Within GGA-PBEsol, Cs2ScTlCl6 (Fm-3m) is found to have a hole effective mass (harmonic mean over directions) of 0.654 m_0.
CsRbAuInCl6 (#216) was studied in PET-MAD-S 1.6 (machine-learned potential), where its atomic volume equals 28.9 Å^3/atom.
In the lab, In0.5Al0.5N (alloy, wurtzite, P63mc) shows an optical gap of 2.56 eV (film, sputtered on sapphire, degenerate n-type 10^20-10^21 cm-3, Burstein-Moss shifted). ordered In0.5Al0.5N (#156) ((0001)-plane biaxial strain: +0.5%) was studied in GGA-PBE, where its calculated direct band gap equals 0.904 eV.
YScInN3 (#44) was studied in revPBE, where its electron effective mass equals 0.40 m_0.